With r²SCAN, we obtain for the Al$_{3}$Sc(111)/O-terminated α-quartz SiO$_{2}$(0001) coincidence interface with Mn substituted on Al sites (solute occupying an Al site 1.5 Å from the interface plane, one per 0.87 nm², surface cells matched 3:4, rotated by 30°, SiO$_{2}$ strained 1.7% and 1.7%) (remark: not checked against measurements; an idealized interface, with no sites tried inside the SiO2; the partner has distorted; a lower structure may exist; the solute relaxes over 1 Å off that site) a segregation energy from a substitutional site in bulk Al3Sc (negative if bound) of -0.15 eV. With r²SCAN, we obtain for Al-site Ru at the [001] symmetric tilt Σ5 (310) boundary in the L1₂ intermetallic Al$_{3}$Sc (replacing Al at the most compressed boundary site, coverage of one solute atom per 1.06 nm²) (remark: not checked against measurements) a segregation energy from a substitutional site in bulk Al3Sc (negative if bound) of -0.52 eV. Calculations on an atom of chlorine replacing scandium at the coincidence interface joining the (111) face of Al$_{3}$Sc to the (0001) face of titanium (area per solute 0.87 nm², surface cell ratio 1:4, relative rotation 0°, residual Ti strain -1.6% / -1.6%) with r²SCAN (remark: not checked against measurements; an idealized interface, with no sites tried inside the Ti) yield a segregation energy from a substitutional site in bulk Al3Sc (negative if bound) (most stable site) of -2.77 eV. With RPBE, we obtain for Si substituting for Sc at the coincidence interface of Al$_{3}$Sc(111) with N-terminated WC-type TaN(0001) (A = 0.87 nm² per solute, coincidence lattice of 1:4 surface meshes, azimuthal rotation 0°, TaN strained by -1.6% and -1.6%) (remark: not checked against measurements; an idealized interface, with no sites tried inside the TaN) a segregation energy from a substitutional site in bulk Al3Sc (negative if bound) (most stable site) of -0.61 eV. Calculations on Al substituting for Sc at the metastable form of the coincidence interface of Al3Sc(111) with N-terminated wurtzite AlN(000-1) (one antisite atom per 1.16 nm², matched at 4:13 surface cells, rotated by 13.9°, AlN strained by 3.2% and 3.2%) with PBEsol (remark: not checked against measurements; an idealized interface, with no sites tried inside the AlN; the clean interface may be only metastable) yield a segregation energy from a substitutional site in bulk Al3Sc (negative if bound) (most stable site) of -1.99 eV. Calculations on Cl_Sc substitutional defect at the coincidence-site interface of Al$_{3}$Sc(111) and TiN(111), the latter N-terminated (A = 0.87 nm² per solute, coincidence lattice of 1:4 surface meshes, azimuthal rotation 0°, TiN strained by -3.4% and -3.4%) with r²SCAN (remark: not checked against measurements; an idealized interface, with no sites tried inside the TiN) yield a segregation energy from a substitutional site in bulk Al3Sc (negative if bound) (most stable site) of -1.25 eV. With r²SCAN, we obtain for an atom of silicon replacing aluminum at the coincidence interface joining the (111) face of Al$_{3}$Sc to the (0001) face of ruthenium (substituting on the most compressed Al site, one solute atom per 0.87 nm², matched at 3:13 surface cells, rotated by 16.1°, Ru strained by 2.7% and 2.7%) (remark: not checked against measurements; an idealized interface, with no sites tried inside the Ru) a segregation energy from a substitutional site in bulk Al3Sc (negative if bound) of -0.32 eV.